Calculated properties

Task: estimate the r2SCAN ΔSCF on r2SCAN+rVV10 geometries result for a surface Al atom (bonded to 5 O; 0.7 Å below the adsorbate-free surface's top heavy atom) beside reacted AlEt3 (split into C2H5Al (on O) and 2 × C2H5 (on Al)) on clean α-Al$_{2}$O$_{3}$(0001) (coverage 0.73 per nm²) (remark: its lab check passed, but had no case like this; its calibration, in a metal, may not carry over; other products may be lower).
Answer: core-level Al 2p3/2 binding energy (from the vacuum level of the adsorbate-free surface, calibrated to one measured line) 78.68 eV